Calculated properties

- Ni5O6 (C2/m): r2SCAN+U (remark: the magnetic order is undecided) largest atomic moment 1.66 μB, magnetisation 0.22 T, lead of parallel spins over the best other order -46 meV per magnetic atom
- Ti4Ni2O (Fd-3m): r2SCAN largest atomic moment 0.46 μB, magnetisation 0.40 T, size of the spin polarisation at Fermi level 43 %, lead of parallel spins over the best other order 7 meV per magnetic atom
- CoTh2N3 (Immm): r2SCAN largest atomic moment 0.40 μB, magnetisation 0.00 T, size of the spin polarisation at Fermi level 0.00 %, lead of parallel spins over the best other order -8 meV per magnetic atom
- SrNdCrO4 (I4mm): HSE06 (remark: 4f moments left out) largest atomic moment 2.34 μB, magnetisation 0.00 T, lead of parallel spins over the best other order -78 meV per magnetic atom
- CsNiAsO4 (R-3): HSE06 largest atomic moment 1.73 μB, magnetisation 0.00 T, lead of parallel spins over the best other order -4 meV per magnetic atom
- Y2Ni9Ga (Cmmm): r2SCAN largest atomic moment 0.45 μB, magnetisation 0.14 T, size of the spin polarisation at Fermi level 46 %, lead of parallel spins over the best other order 14 meV per magnetic atom
- VTcOF5·4H2O (P21): r2SCAN+U+rVV10 (remark: the magnetic order is undecided) largest atomic moment 1.39 μB, magnetisation 0.07 T, lead of parallel spins over the best other order -36 meV per magnetic atom
- MgV2O5 (Pmmn): r2SCAN+U largest atomic moment 0.72 μB, magnetisation 0.00 T, lead of parallel spins over the best other order -7 meV per magnetic atom